First-principles data

ferroelectric LiNbO3 [R3c], Pb on Li's site by DD-RSH-CAM (remark: this charge state isn't settled) -> nearest-neighbor Pb-O distance (charge state +3) 2.08 Å, Pb dopant offset from the lattice site at q = +3 0.08 Å, nearest-neighbor Pb-O distance (charge state +1) 2.32 Å, Pb dopant offset from the lattice site at q = +1 0.41 Å
nitrogen-containing SiO2 on the ±(0001) surfaces of 4H-SiC, Si atom (bonded to 3 O at 1.61 to 1.63 Å and 1 Si at 2.36 Å; 1.4 Å from the defect's centre; 3.5 Å into the amorphous SiO2 from the interface at the C face (000-1) of 4H-SiC) at an O vacancy (charge 0; 3.4 Å into the amorphous SiO2 from the interface at the C face (000-1) of 4H-SiC) in a stack by HSE06 ΔSCF (remark: atoms' shifts narrowly missed their lab check; one small model of the interface; the frozen core made Si's shifts 12% too large in test molecules; includes this model's interface dipole) -> Si 2p binding energy minus its average over interior sites of the 4H-SiC without the defect 1.72 eV
amorphous In-Ga oxide (In:Ga = 1:5), Ga atom (bonded to 4 O; 2.72 Å from the defect) at an O vacancy (charge +2; the missing O was bonded to 2 Ga; nearest metals Ga at 2.7 Å, Ga at 2.7 Å, Ga at 2.9 Å, Ga at 2.9 Å and Ga at 3.4 Å) by HSE06 on r²SCAN geometries (remark: such values missed their lab check; a learned potential made the glass; includes a lasting rearrangement of the glass) -> NQCC C_Q for Ga-71 28.0 MHz
m-HfO2(001) on a-SiO2, O atom (bonded to 1 Si at 1.62 Å and 2 Hf at 2.08 to 2.48 Å; 2.8 Å from the defect's centre; 0.2 Å into the monoclinic HfO2 from the interface) at an O vacancy (charge 0; 0.6 Å into the amorphous SiO2 from the interface) in a stack by HSE06 ΔSCF (remark: atoms' shifts narrowly missed their lab check; one small model of the interface) -> O 1s core-level shift (CLS) referenced to the same atom in the defect-free cell -0.06 eV